Calculations on BaAuCuZn [R3m] with DFT-r2SCAN yield a formation energy of -0.38 eV/atom.
Calculations on ZrAl2Ga [I4/mmm, no. 139] with MS1 yield a formation energy of -0.54 eV/atom.
Calculations on Na2ClI [I-42d] with r²SCAN+D3(BJ) (remark: doubtful: it includes the strain energy of another functional's geometry) yield a formation energy of -1.79 eV/atom.
With r²SCAN+SOC, we obtain for Ag5Y [P4/mmm, no. 123] a formation energy of -0.10 eV/atom.
With PET-MAD-S 1.6 (machine-learned potential), we obtain for Ta2VCN2 [Cm] a formation energy of -1.07 eV/atom.
Calculations on Sn3Si11 [I-4m2, no. 119] with SOGGA (remark: doubtful: it includes the strain energy of another functional's geometry) yield a formation energy of 0.10 eV/atom.
Calculations on CaMgRh2N2 [P4/mmm] with DFT-r2SCAN yield a formation energy of -0.47 eV/atom.
Calculations on TiAgCu4 [F-43m, no. 216] with WC yield a formation energy of -0.05 eV/atom.
Calculations on MgZn5S4Se2 [P3m1, no. 156] with DFT-HSE06 (remark: doubtful: it includes the strain energy of another functional's geometry) yield a formation energy of -0.99 eV/atom.
With DFT-r2SCAN, we obtain for MoVAl6 [P4/mmm] a formation energy of -0.32 eV/atom.
Calculations on Na2TiTeO6 [Fm-3m, no. 225] with DFT-r2SCAN yield a formation energy of -2.14 eV/atom.
With DFT-r2SCAN, we obtain for Cd3HgS4 [P-43m] a formation energy of -0.64 eV/atom.